DFT results

At the HSE06 level, Sc2NF3 (space group R-3m) shows a computed band gap of 4.38 eV.
According to r2SCAN, TaVRe2 (space group Fm-3m) has a computed band gap of 0.00 eV.
According to HSE06, AlS<sub>3</sub>Si (space group C2/m, No. 12) has a computed band gap of 3.28 eV.
According to HSE06, monocalcium aluminate (space group P2<sub>1</sub>, No. 4) has a computed band gap of 6.01 eV.
At the HSE06 level, GeMn<sub>2</sub>Mo (space group I4/mmm, No. 139) shows a computed band gap of 0.00 eV.
At the HSE06 level, GaAl2P3 (space group Cc) shows a computed band gap of 2.29 eV.
According to DD-r2SCANH with spin-orbit coupling, As<sub>2</sub>Cd<sub>2</sub>In<sub>2</sub>MgSSe<sub>2</sub> (space group Imm2, No. 44) has a computed band gap of 1.28 eV.
According to HSE06, Ba<sub>4</sub>HfLu<sub>4</sub>O<sub>12</sub> (space group P-3, No. 147) has a computed band gap of 5.45 eV.
At the HSE06 level, TiSi2C3 (space group R3m) shows a computed band gap of 2.12 eV.
At the HSE06 level, Ag<sub>2</sub>CrIO<sub>6</sub> (space group R3, No. 146) shows a computed band gap of 1.97 eV.
According to HSE06, HgBr2 (space group P-3m1) has a computed band gap of 2.63 eV. In experiments on HgBr2 (Cmc21), the band gap is 3.5 eV.
According to HSE06, Ag<sub>3</sub>InO<sub>6</sub> (space group C2/m, No. 12) has a computed band gap of 1.90 eV.
According to HSE06, Ga<sub>2</sub>N<sub>4</sub>SnZn (space group Pmn2<sub>1</sub>, No. 31) has a computed band gap of 2.08 eV.
At the HSE06+D3 level, GaS<sub>3</sub>Sn (space group P-3m1, No. 164) shows a computed band gap of 1.46 eV.
According to optB86b-vdW, ORb<sub>6</sub> (space group C2/m, No. 12) has a computed band gap of 0.00 eV.
At the PBEsol level, CoBe8Ga (space group R3m) shows a computed band gap of 0.00 eV.
According to r2SCAN, Tl2O (space group Fd-3m) has a computed band gap of 0.32 eV.
At the HSE06 level, YInSiO4 (space group Pnma) shows a computed band gap of 2.21 eV.
According to revTPSS, C<sub>2</sub>NSc<sub>2</sub>W (space group P-3m1, No. 164) has a computed band gap of 0.00 eV.
At the r2SCAN level, Mg2BeAl3 (space group P63/mmc) shows a computed band gap of 0.00 eV.
According to HSE06, CuO<sub>4</sub>Pd<sub>3</sub> (space group Pmna, No. 53) has a computed band gap of 1.75 eV.
According to r2SCAN, ScRuSb (space group P42/mmc) has a computed band gap of 0.00 eV.
At the r2SCAN+rVV10 level, CsFHfO<sub>2</sub> (space group P4/mmm, No. 123) shows a computed band gap of 3.18 eV.
According to HSE06, BaSbTe<sub>3</sub> (space group P2<sub>1</sub>2<sub>1</sub>2<sub>1</sub>, No. 19) has a computed band gap of 0.86 eV.